platinum palladium nickel germanide (PtPdNi2Ge4) [Pm] (uniaxially strained by -2.25% along [010], zero transverse strain) was studied in PBEsol, where its DOS within ~0.2 eV of E_F equals 0.362 states/eV per atom, its ΔE vs. the undeformed cell equals 5.129 meV/atom and its uniaxial stress (tension positive) equals -4.864 GPa.
Within r2SCAN, Ni4Ba5NO13 [Pm] is found to have a largest on-site spin moment of 1.270 μB.
Within WC, Sb2RuFeO6 [R3] is found to have a DOS within ~0.2 eV of E_F of 0.671 states/eV per atom, a spin polarization near the Fermi level of 37.38 % and a largest on-site spin moment of 3.396 μB.
A sheet of InSbTe3 (-2% uniaxial strain along the shortest lattice vector) was studied in PBE (remark: doubtful: the cells may differ in a second way, such as a distortion that only some of them made, so their differences needn't come from the stated change), where its average nearest-neighbor distance ⟨d_NN⟩ equals 2.944 Å, its vertical distance between the top and bottom atoms equals 7.223 Å, its smallest first-neighbour distance of indium equals 2.875 Å, its d_max from In to its first coordination shell equals 3.810 Å and its lateral strain ε_lat (in-plane) equals 2.630 %.